First-principles data

ordered In<sub>0.5</sub>Al<sub>0.5</sub>P (P3m1, no. 156), on the lattice of InAlAs2 by GW (G0W0@HSE06) => computed band gap 2.02 eV [measured: In0.5Al0.5P (alloy, F-43m): smallest direct gap 2.61 eV (film, 6e+17 carriers per cm³, p-type cladding layer in laser structure, photoreflectance)]
niobium(IV) selenide (P6<sub>3</sub>/mmc, no. 194), -3% biaxial strain in the (0001) plane by LDA => computed band gap 0.00 eV [measured: unstrained NbSe2 (trigonal prismatic polymorph): band gap 0 eV (a metal, no gap)]
La<sub>2</sub>GeCl<sub>2</sub> (R-3m, no. 166), +2.4% biaxial strain in the (0001) plane, other dimensions held by HSE06+D3 => computed band gap 0.95 eV
HgCu<sub>7</sub> (Fm-3m, no. 225) by r2SCAN => computed band gap 0.00 eV
AuBSe<sub>2</sub> (I-42d, no. 122) by GW (G0W0@HSE06) => computed band gap 1.73 eV
CoWF<sub>6</sub> (R-3, no. 148), on the lattice of CoCrF6 by HSE06 => computed band gap 1.92 eV
ordered Ti<sub>0.5</sub>Hf<sub>2.5</sub>Ta<sub>2</sub> (P4/mmm, no. 123) by LAK => computed band gap 0.00 eV
ordered Zr<sub>0.5</sub>Ti<sub>0.5</sub>Se<sub>2</sub> (P2/m, no. 10) by r2SCAN (remark: doubtful: the gap is so narrow that the bands may be crossed or inverted) => computed band gap 0.03 eV
C<sub>3</sub>Si<sub>7</sub> (Cm, no. 8), +0.8% biaxial strain in the (001) plane by GFN1-xTB (tight binding) => computed band gap 0.00 eV
tin ditelluride (P6<sub>3</sub>mc, no. 186), -1.5% uniaxial strain along [0001] by rMS-RPBEl => computed band gap 0.00 eV
ScSiGe (Cmcm, no. 63), on the lattice of ScAlGe by HSE06 => computed band gap 0.00 eV
ZrW2AlC2 (P63/mmc), on the lattice of TiW2AlC2 by r2SCAN => computed band gap 0.00 eV